Simulation summary

formula & system & method & remark & result \\
\hline
gas-phase reaction VOCl3 + (CH3)2NNH2 → VO(CH3N(CH3)NH)Cl2 + HCl & - & ωB97X-D3(BJ) & - & Δ‡S at 298 K and 1 bar (singlet PES, referenced to separated reactants) -193.3 J/(mol K); zero-point energy correction to the activation enthalpy from separated reactants (singlet pathway) -1.8 kJ mol⁻¹ \\
glassy La$_{2}$O$_{3}$ & reaction La-O + CH3OH → La-OCH3 + H-O of one molecule with one La-O bond, before the molecule is introduced, representative 2.48 Å La–O bond, attacked La with 7 O neighbours, leaving O with 4 La at 93°, 98°, 103° to the bond & r2SCAN+rVV10 & a learned potential made the glass & Bader charge on La at the site of attack 2.07 e; partial charge (Bader) on the leaving O -1.40 e \\
the reaction MoBr4(g) + 3 SiH3Cl(g) → MoSi2(s) + SiBr4(g) + 3 H2(g) + 3 HCl(g) & - & optB88-vdW//rev-vdW-DF2 & this method missed its lab check, putting depositions too far uphill & ΔE$_{elec}$ of reaction -0.94 eV; ΔG$_{rxn}$ (200 °C, each gas at 1 bar) -2.29 eV; ΔG$_{rxn}$ (300 °C, each gas at 1 bar) -2.55 eV; ΔG$_{rxn}$ (400 °C, each gas at 1 bar) -2.80 eV \\
clean (001) surface of germanium with 2×1 periodicity & reaction AlCl3(g) → AlCl2* + Cl* (dissociative adsorption; the two halves go to the two atoms of one dimer) at whichever two nearby dimer atoms give the lowest path (bare Ge and bare Ge), surface supercell of 2.56 nm² & rev-vdW-DF2//r2SCAN+rVV10 & not checked against measurements & energy of adsorption before reaction, with negative values for bound states -1.53 eV; reaction energy relative to the separated reactants -1.04 eV; ΔE$_{rxn}$ from the separated reactants to the product, at the most favourable site found -1.11 eV \\